When the Y-Pt-Cu compound Y3PtCu3 in Imm2 is calculated with r²SCAN, the intensity reflection coefficient at 450 nm is 45 %, the intensity reflection coefficient at 550 nm is 51 %, the intensity reflection coefficient at 633 nm is 65 % and the intensity reflection coefficient at 650 nm is 66 %.

We ran r²SCAN on cobalt iridium sulfide (Co8IrS8) in Fm-3m and found that its intensity reflection coefficient at 450 nm is 56 %, its intensity reflection coefficient at 550 nm is 58 %, its intensity reflection coefficient at 633 nm is 55 % and its intensity reflection coefficient at 650 nm is 54 %.

When aluminum zirconium nitride (AlZr4N3) in P63/mmc is calculated with r²SCAN, the intensity reflection coefficient at 450 nm is 58 %, the intensity reflection coefficient at 550 nm is 69 %, the intensity reflection coefficient at 633 nm is 63 % and the intensity reflection coefficient at 650 nm is 62 %.

When gold silver germanide (Au2AgGe) in Fm-3m is calculated with r²SCAN, the intensity reflection coefficient at 450 nm is 69 %, the intensity reflection coefficient at 550 nm is 64 %, the intensity reflection coefficient at 633 nm is 62 % and the intensity reflection coefficient at 650 nm is 62 %.

We ran r²SCAN on the Zr-Nb-Rh compound Zr2NbRh5 in Pbam and found that its intensity reflection coefficient at 450 nm is 52 %, its intensity reflection coefficient at 550 nm is 54 %, its intensity reflection coefficient at 633 nm is 53 % and its intensity reflection coefficient at 650 nm is 54 %.

When the Zn-In-Sn compound ZnIn14Sn in P4/mmm is calculated with r²SCAN, the intensity reflection coefficient at 450 nm is 90 %, the intensity reflection coefficient at 550 nm is 90 %, the intensity reflection coefficient at 633 nm is 90 % and the intensity reflection coefficient at 650 nm is 90 %.

We ran r²SCAN on strontium gallium silicide (Sr3Ga3Si2) in Cmcm and found that its intensity reflection coefficient at 450 nm is 47 %, its intensity reflection coefficient at 550 nm is 43 %, its intensity reflection coefficient at 633 nm is 45 % and its intensity reflection coefficient at 650 nm is 44 %.

When zirconium niobium carbide (ZrNb3C4) in R-3m is calculated with r²SCAN, the intensity reflection coefficient at 450 nm is 33 %, the intensity reflection coefficient at 550 nm is 34 %, the intensity reflection coefficient at 633 nm is 43 % and the intensity reflection coefficient at 650 nm is 45 %.

We ran r²SCAN on Cr2P in P-62m and found that its intensity reflection coefficient at 450 nm is 46 %, its intensity reflection coefficient at 550 nm is 48 %, its intensity reflection coefficient at 633 nm is 43 % and its intensity reflection coefficient at 650 nm is 43 %.

We ran r²SCAN on SrMgZnAl2 in Imm2 and found that its intensity reflection coefficient at 450 nm is 55 %, its intensity reflection coefficient at 550 nm is 62 %, its intensity reflection coefficient at 633 nm is 60 % and its intensity reflection coefficient at 650 nm is 58 %.

We ran r²SCAN on niobium gallium carbide (Nb3GaC2) in P63/mmc and found that its intensity reflection coefficient at 450 nm is 53 %, its intensity reflection coefficient at 550 nm is 61 %, its intensity reflection coefficient at 633 nm is 63 % and its intensity reflection coefficient at 650 nm is 64 %.

When Ca3Pt3Tl2Pb in Amm2 is calculated with r²SCAN, the intensity reflection coefficient at 450 nm is 49 %, the intensity reflection coefficient at 550 nm is 60 %, the intensity reflection coefficient at 633 nm is 61 % and the intensity reflection coefficient at 650 nm is 61 %.

When scandium indium silicide (Sc5In2Si2) in Cmce is calculated with r²SCAN, the intensity reflection coefficient at 450 nm is 46 %, the intensity reflection coefficient at 550 nm is 48 %, the intensity reflection coefficient at 633 nm is 52 % and the intensity reflection coefficient at 650 nm is 52 %.

We ran r²SCAN on the Ag-Au-Zn compound AgAu12Zn3 in P4/mmm and found that its intensity reflection coefficient at 450 nm is 49 %, its intensity reflection coefficient at 550 nm is 62 %, its intensity reflection coefficient at 633 nm is 85 % and its intensity reflection coefficient at 650 nm is 86 %.

We ran r²SCAN on copper diselenide in P63/mmc and found that its intensity reflection coefficient at 450 nm is 26 %, its intensity reflection coefficient at 550 nm is 54 %, its intensity reflection coefficient at 633 nm is 53 % and its intensity reflection coefficient at 650 nm is 52 %.

We ran r²SCAN on the Ni-Al compound Ni7Al in Fm-3m and found that its intensity reflection coefficient at 450 nm is 62 %, its intensity reflection coefficient at 550 nm is 60 %, its intensity reflection coefficient at 633 nm is 65 % and its intensity reflection coefficient at 650 nm is 66 %.